Computed values

HSE06 gives the (001) surface of Nb (space group Cccm) (7.2 Å film) a WF of 4.8 eV. When Nb (bcc, Im-3m) is measured, the work function is 4.02 eV (single crystal, (001) face). SOGGA gives the (100) face of Pt2PuSi2 (space group P4/nmm, No. 129) (film thickness 8.4 Å) (remark: not the ground state) a WF of 4.3 eV. PBEsol gives the (010) face of Sn3Pd2RhY2La (space group Amm2, No. 38) (film thickness 19.4 Å) a WF of 3.3 eV. r2SCAN gives the (001) face of Pt8Ir (space group I4/mmm, No. 139) (film thickness 5.8 Å) a WF of 5.7 eV. HSE06 gives the (11-20) face of Ru5Mo3 (space group P-6m2, No. 187) (film thickness 5.5 Å) a WF of 4.4 eV. r2SCAN gives a nanosheet of Ti2CF2 MXene (2-layer) a WF of 4.6 eV. HSE06 predicts that the (001) face of FeY2C2 (space group C2/m, No. 12) (film thickness 11.3 Å) (remark: doubtful) has a WF of 2.2 eV. MS0 predicts that the (100) face of AuNbHf (space group P4/nmm, No. 129) (film thickness 3.4 Å) has a WF of 3.7 eV.